Computed values

r2SCAN meta-GGA predicts that La3Pt4Ga2 (C2/m) has a permittivity at 633 nm (ε1) of -3.6 and a permittivity at 633 nm (ε2) of 14.